Simulation summary

CsBrF(110) slab (I4/mmm), 9.1 Å film by HSE06@PBE => calculated band gap 3.94 eV
PbSbO2Cl(100) slab (Cmcm), 11.4 Å film by HSE06 hybrid DFT => calculated band gap 2.75 eV
Al4SbAs3 (P-43m) by HSEsol => calculated band gap 1.34 eV
ordered Bi2Se0.5Te2.5 (P2/m) by HSE06 hybrid DFT => calculated band gap 0.55 eV
PdAl2 (Fm-3m), (111) surface, 13.7 Å film by DFT (PBEsol) => calculated band gap 0.00 eV
CsCl (cesium chloride), (110)-oriented film, about 14 Å thick by PBE0+D3(BJ)-ATM => calculated band gap 6.23 eV
In2Ga3AlAs6 (C2) by DFT-LDA => calculated band gap 0.34 eV
SnSe2 (tin diselenide) (Fd-3m) by HSE06@PBE => calculated band gap 0.94 eV; vs lab value: SnSe2 (P-3m1): band gap 1.02 eV
PtSi (platinum silicide), (010)-oriented film, about 7 Å thick by DFT-LDA => calculated band gap 0.00 eV
ordered SnS0.5Se0.5, 2D sheet by HSE06 hybrid DFT => calculated band gap 1.54 eV
α-zirconium monosilicide(100) slab (Pnma), 6.9 Å film by optB88-vdW => calculated band gap 0.00 eV; vs lab value: bulk ZrSi (B27, Pnma): band gap 0 eV (metallic, no gap)
ordered SnSe0.5Te0.5(11-20) slab (R-3m), 8.7 Å film by HSE06@PBE => calculated band gap 1.10 eV